| crystal | symmetry | method | wavenumber of the lowest-lying optical phonon at the Brillouin zone centre (negative if imaginary) [1/cm] |
|---|---|---|---|
| SnCdSSe | R3m, no. 160 | DFT-LDA | 72.37 |